aqueous [Bi(NH2OH)(OH)(H2O)6]²⁺, distorted dodecahedral, singlet, ligand bound by 1 amine N, protonated at O on N; ligand, in any protonation state: hydroxylamine; ωB97M-V/SMD//B3LYP-D4 with no outer waters; intrinsic atomic orbital charge on Bi: 1.74 e; intrinsic atomic orbital charge on the NH2OH ligand: 0.16 e; mean intrinsic atomic orbital charge per water ligand: 0.10 e; intrinsic atomic orbital charge on the hydroxide ligand: -0.51 e; intrinsic atomic orbital charge on the most positive H: 0.436 e